Calculated properties

formula & symmetry & case & theory & remark & result \\
\hline
monoclinic GdBi2AuO6 & P2/m & point defect Vac_O^0, O-rich limit & r2SCAN & - & E_f 1.6 eV \\
hexagonal OsAl3 & P6_3/mmc & - & r2SCAN & - & crystallographic density Dx 7.31 g/cc; E_hull (compound itself excluded from the hull) 5 meV/atom; cohesive energy per atom 5.24 eV atom⁻¹; density of states at the Fermi energy 0.24 per eV per atom \\
4H polytype of SiC containing 10^18.4 Al atoms/cm³ and 10^17.2 Sn atoms/cm³ as dopants after growth at 2200 °C in a 10^−1 bar hydrogen ambient with anion share 1 & - & - & r2SCAN & hydrogen from H2 or its compound with the anion, whichever gives it the lower chemical potential & base-10 logarithm of the hole concentration per cm³ 17.75; decimal logarithm of the compensation charge density in cm⁻³ 13.88; dopant supersaturation -0.226 eV \\
monoclinic silicon dioxide & C2/m & - & r2SCAN+rVV10 & - & net magnetic moment μ 0.0 Bohr magnetons per atom \\